DFT results

crystal; space group; system; method; remark; result
D022 NbAl3; I4/mmm; hafnium on the niobium site, 1/9 substitution; LDA; -; near-Fermi-level density of states (DOS, window half-width ≈ 0.4 eV) 0.191 states/eV per atom
Ti2SiGe; C2/m; -; PBEsol; -; near-Fermi-level density of states (DOS, window half-width ≈ 0.4 eV) 0.633 states/eV per atom
TiAl; C2/m; niobium on the titanium site, 1/18 substitution; PBE; -; near-Fermi-level density of states (DOS, window half-width ≈ 0.4 eV) 0.681 states/eV per atom
Ag2CuAl2; Immm; neutral Cu vacancy, 35-atom cell; LDA; -; near-Fermi-level density of states (DOS, window half-width ≈ 0.4 eV) 0.314 states/eV per atom
ZrTaC2; P4/mmm; neutral carbon vacancy (next to 4 Ta and 2 Zr), 32-atom simulation cell, -1.6% equibiaxial strain parallel to (001); PBE; doubtful; near-Fermi-level density of states (DOS, window half-width ≈ 0.4 eV) 0.254 states/eV per atom
delafossite PtCoO2; -; nitrogen on the oxygen site, 12.5% N-doped; revPBE; doubtful; near-Fermi-level density of states (DOS, window half-width ≈ 0.4 eV) 0.345 states/eV per atom
Ba2ZrRuO6; P4/mmm; Cs substituting for Ba, 1 in 8; PBEsol; -; "near-Fermi-level density of states (DOS, window half-width ≈ 0.4 eV) 0.419 states/eV per atom; DOS spin polarization near EF 0.20 %; highest spin magnetic moment among all atomic sites 0.436 μB"
Au3Cu5Sn8; P2/m; -; r2SCAN; -; near-Fermi-level density of states (DOS, window half-width ≈ 0.4 eV) 0.329 states/eV per atom
CeCu2Ge2; I4/mmm; antimony on the germanium site, 1/10 substitution; PBE; doubtful; "near-Fermi-level density of states (DOS, window half-width ≈ 0.4 eV) 1.162 states/eV per atom; DOS spin polarization near EF 62.52 %; net spin magnetic moment per cell 3.864 μB"
BiSb5Ni6; R32; -; PBEsol; -; "near-Fermi-level density of states (DOS, window half-width ≈ 0.4 eV) 0.547 states/eV per atom; ΔH_mix relative to BiNi (P63/mmc) and SbNi (P63/mmc) 3.917 meV per atom"
Mn2Co3Ni3; P-4m2; -; r2SCAN; -; "near-Fermi-level density of states (DOS, window half-width ≈ 0.4 eV) 0.753 states/eV per atom; DOS spin polarization near EF -47.81 %; highest spin magnetic moment among all atomic sites 3.583 μB"
4H-BaRuO3; -; antimony on the ruthenium site, 1/8 substitution; r2SCAN; -; near-Fermi-level density of states (DOS, window half-width ≈ 0.4 eV) 0.517 states/eV per atom